DFT results

TlSbF4 (C2); MACE-MPA-0 (machine-learned potential); lowest optical phonon at the zone centre (negative if imaginary): 31.11 cm⁻¹
4H-germanium (P63/mmc); PET-OMat-S (machine-learned potential); lowest optical phonon at the zone centre (negative if imaginary): 47.59 cm⁻¹
In2Ga4As3Sb3 (P3m1); PET-OMat-S (machine-learned potential); lowest optical phonon at the zone centre (negative if imaginary): 26.81 cm⁻¹
NaGaSe2 (P-3m1); BEEF-vdW; lowest optical phonon at the zone centre (negative if imaginary): 81.19 cm⁻¹
GaPSiSe (P3m1); PBEsol+D3(BJ); lowest optical phonon at the zone centre (negative if imaginary): 74.86 cm⁻¹
Ta2NbRu (P4/mmm), -2.25% biaxial strain in the (100) plane; r2SCAN meta-GGA; lowest optical phonon at the zone centre (negative if imaginary): 125.7 cm⁻¹
Al3P2As (P63mc); GGA-PBEsol; lowest optical phonon at the zone centre (negative if imaginary): 48.05 cm⁻¹; mean electronic relative permittivity: 8.751; mean lattice thermal conductivity at 300 K: 41.01 W/(m K); lattice thermal conductivity across the c axis at 300 K: 48.03 W/(m K); lattice thermal conductivity along the c axis at 300 K: 26.98 W/(m K); mean lattice thermal conductivity at 300 K with a single isotope of each element: 41.01 W/(m K)
Rb3LuCl6 (R-3); WC; lowest optical phonon at the zone centre (negative if imaginary): 48.57 cm⁻¹
Cd2SnPbPAs3 (P1); r2SCAN meta-GGA; lowest optical phonon at the zone centre (negative if imaginary): 43.53 cm⁻¹
In3NSb2 (I-4m2); HSEsol; lowest optical phonon at the zone centre (negative if imaginary): 28.53 cm⁻¹
RhPt5 (C2/m); SevenNet-0 (machine-learned potential); lowest optical phonon at the zone centre (negative if imaginary): 51.08 cm⁻¹
zinc molybdate (ZnMoO4) (I41/a), under 8 GPa; HSE06 hybrid DFT; lowest optical phonon at the zone centre (negative if imaginary): -31.66 cm⁻¹
ordered SnSSe0.5Te0.5 (P3m1), using the Zr2S2SeTe cell parameters; r2SCAN+rVV10; lowest optical phonon at the zone centre (negative if imaginary): 24.11 cm⁻¹
Hf2CuGe (P4/mmm); r2SCAN meta-GGA; lowest optical phonon at the zone centre (negative if imaginary): 83.56 cm⁻¹
GaB4As4Sb (Imm2); r2SCAN meta-GGA; lowest optical phonon at the zone centre (negative if imaginary): 83.28 cm⁻¹
CuHgTlTe3 (Cm); GGA-PBEsol; lowest optical phonon at the zone centre (negative if imaginary): 26.56 cm⁻¹; mean lattice thermal conductivity at 300 K: 2.251 W/(m K); mean lattice thermal conductivity at 300 K with a single isotope of each element: 2.259 W/(m K)
TlSiTe3 (C2/m); r2SCAN+rVV10; lowest optical phonon at the zone centre (negative if imaginary): 21.30 cm⁻¹
LuZrTi2P2 (I4mm), ε_biax = -1.5% in the (001) plane; GGA-PBEsol; lowest optical phonon at the zone centre (negative if imaginary): 132.3 cm⁻¹
Mg2AuCu (Fm-3m); DFT-LDA; lowest optical phonon at the zone centre (negative if imaginary): 88.14 cm⁻¹
Co2VSi3 (P-4m2); HSE06 hybrid DFT; lowest optical phonon at the zone centre (negative if imaginary): 221.1 cm⁻¹
BaZnTe2O7 (Ama2), ε_biax = -3% in the (001) plane; HSE06 hybrid DFT; lowest optical phonon at the zone centre (negative if imaginary): 56.26 cm⁻¹
Pb3HgS3Te (Pmm2); GGA-PBEsol; lowest optical phonon at the zone centre (negative if imaginary): 17.34 cm⁻¹
Cs2K2OI2 (I4/mmm); r2SCAN meta-GGA; lowest optical phonon at the zone centre (negative if imaginary): 31.67 cm⁻¹
RbZnLuBr6 (P312); HSE06 hybrid DFT; lowest optical phonon at the zone centre (negative if imaginary): 37.74 cm⁻¹
Pt4Si (I4/m); GGA-PBEsol; lowest optical phonon at the zone centre (negative if imaginary): -142.2 cm⁻¹
CsKRb2Mg4P4 (I4mm), -1% biaxial strain in the (100) plane; GGA-PBEsol; lowest optical phonon at the zone centre (negative if imaginary): 63.56 cm⁻¹; mean electronic relative permittivity: 6.400; long-wavelength refractive index (mean over directions): 2.530
4H-silicon carbide, under 5 GPa; GGA-PBEsol; lowest optical phonon at the zone centre (negative if imaginary): 188.4 cm⁻¹; mean lattice thermal conductivity at 300 K: 485.4 W/(m K); lattice thermal conductivity across the c axis at 300 K: 518.4 W/(m K); lattice thermal conductivity along the c axis at 300 K: 419.6 W/(m K); mean lattice thermal conductivity at 300 K with a single isotope of each element: 553.2 W/(m K); vs observed: SiC (4H, P63mc) at ambient pressure: thermal conductivity = 5 W/(cm K), thermal conductivity = 471 W/(m K) (single crystal, in the basal plane, 300 K, semi-insulating), thermal conductivity = 345 W/(m K) (single crystal, along c, 300 K, semi-insulating)
ordered HgS0.6Te0.4 (I-4m2), using the Cd5S3Te2 cell parameters; MACE-MPA-0 (machine-learned potential); lowest optical phonon at the zone centre (negative if imaginary): 15.84 cm⁻¹
Hf2TiSe3S3 (P1), at 4.5 GPa; PET-OMAD-S+D3(BJ) (machine-learned potential); lowest optical phonon at the zone centre (negative if imaginary): 73.60 cm⁻¹
magnesium cyanamide (MgCN2) (R-3m), shear strain of +1.5% between the [11-20] and [1-100] directions; GGA-PBEsol; lowest optical phonon at the zone centre (negative if imaginary): 251.8 cm⁻¹; mean electronic relative permittivity: 3.420; long-wavelength refractive index (mean over directions): 1.849
K2ZnSe2 (Ibam), on the lattice of K2ZnTe2; GGA-PBEsol; lowest optical phonon at the zone centre (negative if imaginary): 40.71 cm⁻¹
ilmenite-type calcium stannate, uniaxial [11-20] strain of -2%; GGA-PBEsol; lowest optical phonon at the zone centre (negative if imaginary): 151.2 cm⁻¹